Calculated properties

Task: estimate the HSE12s result for aluminum at the zinc position (Al_Zn) (next to 8 Sc and 6 Zn) in Sc5FeZn4 (P4/mmm, #123) (1 out of 16).
Answer: density of states within about 0.4 eV of the Fermi energy 0.511 states/eV per atom

Q: What does HSE06 give for a Zr4Ag3(100) slab (I4/mmm, #139) (d_slab = 8.4 Å)?
A: The density of states within about 0.2 eV of the Fermi energy is 0.749 states/eV per atom.

Q: What does r2SCAN+D3(BJ)-ATM give for a BaIrIn2(110) slab (Cmcm, #63) (d_slab = 8.2 Å)?
A: The density of states within about 0.2 eV of the Fermi energy is 0.724 states/eV per atom.

Q: What does OFR2 give for TiWO4 (Pnc2, #30) (remark: doubtful: it includes the strain energy of another functional's geometry)?
A: The formation energy referenced to the Pbcn phases of WO2 and TiO2 is 111.1 meV/atom.

Task: estimate the r2SCAN result for the (101) surface of Zr4AuGa (P4/mcc) (6.3 Å film).
Answer: surface energy 1.69 J/m^2

Q: What does r2SCAN give for BaLaFeO4 (I4mm)?
A: The computed band gap is 0.00 eV.

Q: What does HSE06 give for a Hf6FeNi(100) slab (I4/mmm, #139) (d_slab = 4.5 Å)?
A: The workfunction is 3.75 eV.

Task: estimate the LDA result for a neutral vacant magnesium site (Va_Mg) in Mg6SiO8 (Fm-3m, #225) (vs. pure elements, 60 atoms/cell) (remark: doubtful: it includes the strain energy of another functional's geometry).
Answer: E_f 9.17 eV

Task: estimate the LDA result for CoNiMn2 (P4/mmm, #123).
Answer: total magnetic moment per atom 2.14 Bohr magnetons per atom

Q: What does PBEsol give for KTaN2 (I-42d, #122)?
A: The lowest zone-center optical phonon frequency (negative if imaginary) is 78.87 1/cm.

Q: What does rVV10 give for tellurium at the selenium position (Te_Se) in Ti3Se2 (I4/mmm, #139) (1 out of 10)?
A: The substitution energy E_sub is 1.04 eV.

Q: What does HSE06 give for P substituting for S (next to 1 Cr and 2 In) in a sheet of InCrS3 (1 in 12)?
A: The computed max. energy gap near EF is 0.728 eV, the cell spin magnetic moment is 11 μ_B and the largest single-site spin moment (m_max) is 3.103 μ_B.